We ran HSE06 on r²SCAN geometries (VASP) on As on Si's site at the intrinsic stacking fault on (111) in SiC in F-43m (charge +1, relative to its site in the bulk on the polar fault's lower-energy side) (remark: not checked against measurements; uncertain by about 0.01 eV from the potential step across the fault) and found that its segregation energy in a hexagonally stacked layer 0.3 Å from the fault centre towards the cation face is 0.142 eV, its E_site (hexagonal stacking, 2.2 Å from the fault midplane toward the anion face) is 0.236 eV and its relative energy of the site with local cubic stacking 2.8 Å from the fault midplane on the cation-face side is 0.029 eV.
When the Ga-on-Si substitutional defect at the (0001)-plane I3 (T2) SF in Si in P6₃/mmc (charge q = -1, vs. the same site in the bulk crystal) is calculated with r²SCAN (VASP) (remark: not checked against measurements), the site energy at 1.2 Å from the fault center (hexagonal stacking) is 0.007 eV, the segregation energy in a cubic-stacked layer 2.0 Å from the fault centre is 0.027 eV, the segregation energy in a cubic-stacked layer 4.3 Å from the fault centre is 0.027 eV, the site energy at 5.1 Å from the fault center (hexagonal stacking) is 0.007 eV and the site energy at 13.8 Å from the fault center (hexagonal stacking) is 0.000 eV.
When the P-on-Ge substitutional defect at the (0001)-plane I3 (T2) SF in Ge in P6₃/mmc (charge q = +1, vs. the same site in the bulk crystal) is calculated with HSE06 on r²SCAN geometries (VASP) (remark: not checked against measurements), the site energy at 1.2 Å from the fault center (hexagonal stacking) is 0.002 eV and the segregation energy in a cubic-stacked layer 2.1 Å from the fault centre is 0.001 eV.